DFT results

* Cu2HfZr2S8 [C2/m]: PBEsol+SOC density of states within about 0.4 eV of the Fermi level 0.402 states/eV per atom
* HfPd8 [I4/mmm]: HSE06 bulk modulus 174 GPa
* AgCd2AlTe4 [I-42m]: PBEsol bulk modulus 45 GPa
* Au3AsSeS2 [Cm]: HSE06 computed smallest direct gap 1.821 eV
* delafossite AgScO2 [R-3m]: SevenNet-l3i5 (machine-learned potential) energy of formation -2.28 eV/atom
* InMnGaCl6 [P312], spins alternating (10-11) planes: HSE06 largest spin moment on one atom 4.549 μB
* BaSr2AlO4F [I4/mcm], -2.4% biaxial strain in the (110) plane: r²SCAN mean electron mass 1.11 m_e
* Co3Ni [P6_3/mmc], at 8 GPa: RPA@PBEsol (remark: doubtful: it includes the strain energy of another functional's geometry) enthalpy relative to the P-6m2 structure -32.82 meV/atom
* MnCo4Ni [P2/m]: SevenNet-0 (machine-learned potential) bulk modulus 134 GPa
* Sr4In2Zn6Sn3Ge5 [Fmm2], -0.75% biaxial strain in the (001) plane: PBEsol (remark: doubtful) density of states within about 0.4 eV of the Fermi level 0.214 states/eV per atom
* HfTaCoSi2 [I-4m2]: r²SCAN (remark: doubtful) energy of formation -0.08 eV/atom
* ZrS2O8 [C2/m]: r²SCAN (remark: doubtful: it includes the strain energy of another functional's geometry) energy of formation -1.95 eV/atom; vs experiment: ZrS2O8 (Pnma): formation enthalpy = -2.089 eV/atom (298 K)
* Sn4C5 [C2/m]: r²SCAN (remark: doubtful: it includes the strain energy of another functional's geometry) energy of formation 1.61 eV/atom
* GaAl2As3 [P3m1], +1.2% biaxial strain in the (0001) plane: HSE06 lattice constant a 4.061 Å, lattice constant c 19.55 Å, density 4.146 g/cm³, mean distance to the nearest neighbour 2.460 Å, shortest distance from Al to its first shell of neighbours 2.457 Å, longest distance from Al to its first shell of neighbours 2.476 Å
* InGaAl4As4P2 [Cm]: r²SCAN+D3(BJ) energy of formation -0.55 eV/atom
* Zr4CdC2As [P-6m2]: SevenNet-0 (machine-learned potential) energy of formation -0.81 eV/atom
* Zr3CrIn2C2 [P3m1]: SevenNet-l3i5 (machine-learned potential) lowest optical phonon at the zone centre (negative if imaginary) 47.12 cm⁻¹
* Co2Ni2Cu3 [Imm2], at 8 GPa: r²SCAN net moment 0.68 μB/atom
* In3Ga4BP8 [P3m1]: HSE06 computed band gap 0.42 eV
* Nb2Au [C2/m]: r²SCAN bulk modulus 176 GPa
* Rb2MgMnF6 [P4/mmm], +1.5% biaxial strain in the (001) plane: PBEsol+SOC (remark: not the ground state) largest spin moment on one atom 4.561 μB, largest orbital moment on one atom, in size 0.000 μB
* Ag3GaTe4 [I-42m]: r²SCAN+D3(BJ)-ATM density of states within about 0.2 eV of the Fermi level 0.639 states/eV per atom
* CaBi2TiO6 [R3], at 16 GPa: r²SCAN computed smallest direct gap 3.001 eV
* Mg3La3Pt2Li [P-62m]: vdW-DF2 computed band gap 0.00 eV